At the r²SCAN level, a sheet of WSeTe shows a mean in-plane Young's modulus of the sheet of 107.1 N/m. According to AM05, hexagonal ordered CsZnSb₀.₅P₀.₅ in P6̄m2 (remark: doubtful: it includes the strain energy of another functional's geometry) has a formation energy of -0.29 eV per atom. According to PET-OMAD-S (machine-learned potential), monoclinic AuSb₃O₆ in P2/m (P = 15 GPa) has a volume of 12.7 Å³ per atom. According to r²SCAN, rhombohedral In₆AlP₅Sb₂ in R3m ((0001) in-plane biaxial strain of +2.4%, no out-of-plane cell relaxation) has a mean distance to the nearest neighbour of 2.605 Å, a shortest distance from Sb to its first shell of neighbours of 2.678 Å and a longest distance from Sb to its first shell of neighbours of 2.854 Å. At the RPA@r2SCAN level, cubic Cr₆PdGa in Pm3̄ shows a formation energy of 0.02 eV per atom. According to rev-vdW-DF2, orthorhombic Sr₂AuAl in Amm2 has a formation energy of -0.50 eV per atom. At the r²SCAN level, monoclinic Ce₃Co₂Zn₂ in C2/m (P = 9 GPa) shows a theoretical band gap of 0.00 eV. At the PET-OMAD-S (machine-learned potential) level, monoclinic Hf₄Pt₂In₅ in P2/m shows a bulk modulus of 97 GPa. Experimentally, Kr (Fm-3m) has an electron mass of 0.5 m_e (solid, from Wannier series of methyl iodide impurity, impurity absorption spectra). At the LDA level, fcc Kr in Fm3̄m shows an electron effective mass of 0.40 electron masses. At the GGA-PBEsol level, cubic LaAuCu₄ in F4̄3m shows a density of 10.62 g/cm³, a mean distance to the nearest neighbour of 2.658 Å, a lattice constant a of 7.173 Å and a mean distance from the La site to its 16 nearest neighbours of 3.010 Å. At the HSE level, orthorhombic AgScSe₂ in Ama2 shows a theoretical band gap of 1.92 eV. At the LDA level, orthorhombic CH₄N₂O in P2₁2₁2 (P = 2 GPa) (remark: without LO-TO splitting) shows a highest zone-center phonon of 3370 cm⁻¹. At the HSE level, rhombohedral K₅AuP₂ in R3̄m shows a theoretical band gap of 1.71 eV. At the rVV10 level, monoclinic C₁₀H₈BrN₃O₂ in P2₁/m (biaxially strained by -1% in the (001) plane) (remark: doubtful) shows an electron effective mass of 7.21 electron masses. At the MACE-MPA-0 (machine-learned potential) level, tetragonal InB₃P₄ in P4̄m2 shows an elastic constant C44 of 33.39 GPa, a Poisson's ratio (Hill average) of 0.329, a Vickers hardness (empirical estimate) of 6.268 GPa, a longitudinal speed of sound in a polycrystal of 6.456 km/s, a transverse speed of sound in a polycrystal of 3.258 km/s and an elastic Debye temperature of 447.1 K. According to r²SCAN, rhombohedral ordered Sc₀.₂₅Al₀.₇₅N in R3m has a volume of 11.4 Å³ per atom. At the GGA-PBEsol level, rhombohedral Sn₆NO in R3̄ (lattice fixed to that of V₆NO) shows a bulk modulus of 784 GPa. At the LDA level, trigonal BaSn₂Te₃ in P3̄m1 (ordered P3m1 structure with 17% unlike-atom pairs) (remark: doubtful: it includes the strain energy of another functional's geometry) shows an energy relative to the P-3m1 order with 33% unlike pairs of -11.54 meV/atom. At the mBJ level, hexagonal CO₂ in P6₃22 shows a theoretical band gap of 7.34 eV. At the GGA-PBEsol level, rhombohedral MoCo₃Si₄ in R3 (biaxially strained by -1.5% in the (101̄0) plane) shows a volume of 11.5 Å³ per atom. According to MVS, V6GeSi in Pm-3 (at 6 GPa) has a reflectance at 589 nm of 59.95 %, a refractive index at 589 nm of 4.011, an extinction coefficient at 589 nm of 3.867, a refractive index at 193 nm of 1.806 and an extinction coefficient at 193 nm of 2.095. At the MACE-MPA-0 (machine-learned potential) level, hexagonal MgZr₈ in P6/mmm shows a shear modulus (Hill average) of 36.01 GPa, a Young's modulus (Hill average) of 94.93 GPa, an elastic constant C11 of 142.4 GPa, an elastic constant C12 of 64.79 GPa, an elastic constant C13 of 53.82 GPa and an elastic constant C33 of 153.8 GPa. At the HSEsol level, orthorhombic ordered Mg₀.₂₅Hg₀.₇₅S₀.₂₅Te₀.₇₅ in Pmm2 shows a theoretical band gap of 0.37 eV. At the HSE level, MgAl2O4 in R3m (-3.6% uniaxial strain along [11-20]) shows a theoretical smallest direct gap of 6.628 eV, an energy relative to the unstrained cell of 11.89 meV/atom and a uniaxial stress, positive in tension of -11.47 GPa. At the r²SCAN level, orthorhombic ordered Mg₁.₅Zn₀.₅Cu in Cmmm shows a density of states within about 0.2 eV of the Fermi level of 0.287 states/eV per atom. At the GGA-PBEsol level, orthorhombic Fe₆Al₂SnPb₃ in Imm2 (P = 9 GPa) shows a magnetic moment of 0.83 μB per atom. At the GGA-PBEsol level, orthorhombic Pt₃Co₇ in Amm2 shows a density of 13.90 g/cm³, a mean distance to the nearest neighbour of 2.503 Å, a lattice constant a of 3.634 Å, a lattice constant b of 3.629 Å, a lattice constant c of 18.08 Å and a mean distance from the Co site to its 12 nearest neighbours of 2.551 Å. According to SevenNet-l3i5 (machine-learned potential), Rb2SnSe2O8 in R-3m has a bulk modulus of 33 GPa. At the HSE level, double perovskite Ba₂ZnWO₆ shows a theoretical band gap of 4.28 eV. At the HSE level, trigonal Nb₄W₅ in P3̄m1 shows a bulk modulus of 259 GPa. At the HSE12 level, SrPb2SnTe4 in P4/mmm shows a theoretical smallest direct gap of 1.203 eV. According to r²SCAN, cubic LuPt₂Al in Fm3̄m (remark: doubtful: the cell is unstable against strain in DFT) has an elastic constant C11 of 173.8 GPa, an elastic constant C12 of 151.5 GPa and an elastic constant C44 of -19.16 GPa.